First-principles data

CrMoS4 (space group P-6m2); r2SCAN+rVV10; electronic density of states at the Fermi level N(EF): 0.066 per eV per atom
Mg2Ni2Sn (space group C2/c); r2SCAN; electronic density of states at the Fermi level N(EF): 0.49 per eV per atom
Ga1 S2 V1 (space group P-6m2); r2SCAN; electronic density of states at the Fermi level N(EF): 0.42 per eV per atom
Ga6 Y1 Zr1 (space group P4/mmm); r2SCAN; electronic density of states at the Fermi level N(EF): 0.27 per eV per atom
Ag4 Au1 Pd1 (space group C2/m); r2SCAN; electronic density of states at the Fermi level N(EF): 0.25 per eV per atom
Pd1 Pt2 Sn3 Y3 (space group P-62m); r2SCAN; electronic density of states at the Fermi level N(EF): 0.31 per eV per atom
BaLa2Ag2Sn2 (space group R-3m); r2SCAN; electronic density of states at the Fermi level N(EF): 0.095 per eV per atom
Nb2Cr4Ge3C3 (space group C2/c); r2SCAN; electronic density of states at the Fermi level N(EF): 0.51 per eV per atom
Sc4AuGaC2 (space group P-6m2); r2SCAN; electronic density of states at the Fermi level N(EF): 0.50 per eV per atom
Pd2 Sn4 Y1 (space group Pnma); r2SCAN; electronic density of states at the Fermi level N(EF): 0.35 per eV per atom
Al5 Ge5 Mn2 (space group Cmcm); r2SCAN; electronic density of states at the Fermi level N(EF): 0.34 per eV per atom
Cu1 Pt2 Rh1 (space group Cmmm); r2SCAN; electronic density of states at the Fermi level N(EF): 0.81 per eV per atom
Ir1 Sb3 Sr3 (space group C2/m); r2SCAN+rVV10; electronic density of states at the Fermi level N(EF): 0.46 per eV per atom
Al1 B1 Nb1 (space group Cmcm); r2SCAN; electronic density of states at the Fermi level N(EF): 0.38 per eV per atom
α-ThSi2-type LaSi2; r2SCAN; electronic density of states at the Fermi level N(EF): 0.44 per eV per atom
IrPt2Sn4 (space group R-3m); r2SCAN; electronic density of states at the Fermi level N(EF): 0.33 per eV per atom
As2 Co2 Pr1 (space group I4/mmm); r2SCAN; electronic density of states at the Fermi level N(EF): 0.42 per eV per atom
Ag6 Ba2 Ca1 (space group P6/mmm); r2SCAN; electronic density of states at the Fermi level N(EF): 0.34 per eV per atom
Ag5 Y4 Zr1 (space group P4/mmm); r2SCAN; electronic density of states at the Fermi level N(EF): 0.56 per eV per atom
Eu1 Fe4 K1 P4 (space group P4/mmm); r2SCAN; electronic density of states at the Fermi level N(EF): 0.72 per eV per atom
Bi5 Se1 Sr8 (space group I-4); r2SCAN+rVV10; electronic density of states at the Fermi level N(EF): 0.51 per eV per atom
Zr2MoGa2 (space group P4/mbm); r2SCAN; electronic density of states at the Fermi level N(EF): 0.57 per eV per atom
MgNi6Si6 (space group P6/mmm); r2SCAN; electronic density of states at the Fermi level N(EF): 0.36 per eV per atom
Cu2 Y1 Zn1 (space group Pnma); r2SCAN; electronic density of states at the Fermi level N(EF): 0.47 per eV per atom